Simulation summary

Crystal & Space group & System & Method & Result \\
\hline
aluminum nitride & - & Li_Al-V_N associate, charge +2, spin 1/2, about Cs symmetry, nucleus: Al with 4 N at 1.89 to 1.90 Å, 2.87 Å from the atom with the most spin & DD-PBE0 on HSE06 geometries & quadrupole coupling constant C_Q(²⁷Al) 1.27 MHz; spin density integrated over the atom's Voronoi cell -0.003 electrons \\
alpha-aluminum oxide & No. 167 & C_O-Ca_Al associate, charge -1, spin 1, about C1 symmetry, nucleus: Al with 5 O at 1.85 to 1.98 Å and 1 C at 2.08 Å, 2.08 Å from the atom with the most spin & HSE & quadrupole coupling constant C_Q(²⁷Al) -3.46 MHz; η 0.57; spin density integrated over the atom's Voronoi cell 0.063 electrons; site-projected net spin of s character (PAW sphere) 0.009 electrons; atomic p spin population ρ_p (PAW sphere) 0.020 electrons; N_d↑ − N_d↓ in the atom's PAW sphere 0.014 electrons \\